Ga₄N₂PAs (No. 8), (010) surface, 8.8-Å-thick slab
functional: r²SCAN
surface energy: 0.2 J/m²

CsCl-type iron monosilicide, (110) surface, 17.4-Å-thick slab
functional: r²SCAN
surface energy: 1.9 J/m²

Mn2FeGa (Fm-3m), (110) surface, 6.1 Å film
functional: HSE12
remark: doubtful: it includes the strain energy of another functional's geometry
surface energy: 1.0 J/m²

zinc tungstate (ZnWO₄) (No. 14), (010) surface, 7.0-Å-thick slab
functional: r²SCAN
surface energy: 0.7 J/m²

CsHgTlCl6 (P312), (11-20) surface, 13.7 Å film
functional: rev-vdW-DF2
remark: doubtful: it includes the strain energy of another functional's geometry
surface energy: 0.1 J/m²

IrPtSn4 (P4/mmm), (101) surface, 3.7 Å film
functional: r²SCAN
surface energy: 0.8 J/m²

Hf₂N₂Se (No. 194), (112̄0) surface, 7.2-Å-thick slab
functional: MS-PBEl
remark: doubtful: it includes the strain energy of another functional's geometry
surface energy: 1.2 J/m²

FeCo₂Ni (No. 160), (112̄0) surface, 7.4-Å-thick slab
functional: BLYP
remark: doubtful: it includes the strain energy of another functional's geometry
surface energy: 2.0 J/m²

BaCu₂HfSe₄ (No. 23), (001) surface, 4.2-Å-thick slab
functional: PBEsol
surface energy: 0.2 J/m²

ZrAg₂ (No. 139), (100) surface, 8.8-Å-thick slab
functional: PBEsol
surface energy: 1.8 J/m²

Cs₂PdH₄ (No. 136), (100) surface, 12.2-Å-thick slab
functional: HSE06
surface energy: 0.2 J/m²

Al3AsSb2 (I-4m2), (100) surface, 8.5 Å film
functional: r2SCAN+rVV10
surface energy: 0.8 J/m²